DFT results

Formula & System & Functional & Remark & Result \\
\hline
a free-standing (101) film of 2 cation layers cut from tetragonal (P42/nmc) HfO2 & indexed on a 3.6 × 3.6 × 5.2 Å cell, in-plane lattice relaxed, with areas as cut, bare & LDA on r²SCAN+rVV10 geometries & not checked against measurements; the film left that phase as it relaxed, and what it became depends on the search & surface excess energy per unit area relative to the parent crystal, averaged over both sides 0.954 J/m^2; total energy relative to the bulk m-phase (P21/c) 780.2 meV per cation; absolute vacuum-level difference between the two surfaces 0.00 eV \\
free-standing (001) slab of polar orthorhombic (Pca21) Hf$_{0.5}$Zr$_{0.5}$O$_2$ with 6 cation layers & alternating hafnium and zirconium planes, polar c axis, 2 H$_2$O taken up for every 26 Å² of each face, faces designated by the polarization as cut & one-shot HSE06 on r²SCAN+rVV10 orbitals and geometries & not checked against measurements; the film left that phase as it relaxed, and what it became depends on the search & surface excess energy per unit area relative to the parent crystal and gaseous H$_2$O at 0 K, averaged over both sides -0.120 J/m^2; energy with respect to the bulk monoclinic (P21/c) phase and isolated H$_2$O at 0 K 33.8 meV per cation \\
a free-standing (001) film of 2 cation layers cut from polar orthorhombic (Pca21) ZrO2 & polar axis c, with 2 H2O taken up on each face per 27 Å² cell, faces named by its polarization as cut & one-shot HSE06 on r²SCAN+rVV10 orbitals and geometries & not checked against measurements; the film left that phase as it relaxed, and what it became depends on the search & surface excess energy per unit area relative to the parent crystal and gaseous H$_2$O at 0 K, averaged over both sides -0.118 J/m^2; energy with respect to the bulk monoclinic (P21/c) phase and isolated H$_2$O at 0 K -35.6 meV per cation \\